Simulation summary

Within DFT-HSE06, Mg$_{2}$Rh$_{2}$P (P4/mbm, No. 127) is found to have an average DOS within approximately ±0.2 eV of the Fermi level of 0.341 states/eV per atom.

Ag$_{4}$Al$_{3}$ (Immm, No. 71) (under biaxial strain of -2% in the (001) plane) was studied in DFT-r2SCAN, where its distance from Ag to its farthest first-shell neighbor equals 2.982 angstrom and its out-of-plane strain normal to (001) equals 1.928 %.

Within DFT-r2SCAN, Ti$_{2}$Ag (I4/mmm, No. 139) (uniaxial strain ε = +2% along [100]) is found to have a cell volume per atom of 17.2 Å3/atom.

RhNiMgIn (Pmmm, No. 47) was studied in optB86b-vdW, where its average DOS within approximately ±0.4 eV of the Fermi level equals 0.371 states/eV per atom.

In$_{7}$P$_{2}$As$_{3}$Sb$_{2}$ (R3m, No. 160) (uniaxial strain ε = -2.25% along [1$\bar{1}$00]) was studied in DFT-r2SCAN, where its lattice parameter a equals 4.306 angstrom, its c-axis length equals 75.38 angstrom, its ρ equals 5.407 g cm⁻³, its mean nearest-neighbour distance equals 2.628 angstrom, its shortest P nearest-neighbour distance equals 2.564 angstrom and its distance from P to its farthest first-shell neighbor equals 2.630 angstrom.

Within DD-r2SCANH, C$_{2}$F$_{6}$S (P2$_{1}$/m, No. 11) is found to have a computed direct band gap of 9.870 eV.

Within DFT-PBEsol, Y$_{6}$AlSnC$_{2}$ (Fm$\bar{3}$m, No. 225) is found to have a formation energy of -0.61 eV per atom.

Hf$_{4}$CoSi (I422, No. 97) was studied in GAM, where its formation energy equals -0.53 eV per atom.

Within DFT-r2SCAN, Ba$_{2}$MgSe$_{2}$I$_{2}$ (I4/mmm, No. 139) is found to have a ρ of 4.855 g cm⁻³, a mean nearest-neighbour distance of 2.995 angstrom, a lattice parameter a of 5.212 angstrom, a c-axis length of 17.89 angstrom and a mean distance d$_{avg}$ of the 2 nearest atoms from the Se site of 2.606 angstrom.

Within EV93, NaCaAlH$_{6}$ (F$\bar{4}$3m, No. 216) is found to have a computed band-gap energy of 3.00 eV.

GaAs (P42/mnm) (+3.6% biaxial strain in the (001) plane) was studied in DFT (LDA), where its elastic strain energy equals 23.88 meV atom⁻¹ and its mean in-plane normal stress in the tension-positive convention equals 4.253 GPa.

Zr$_{4}$PdAg (P4/mmm, No. 123) was studied in SCAN, where its average DOS within approximately ±0.4 eV of the Fermi level equals 0.591 states/eV per atom.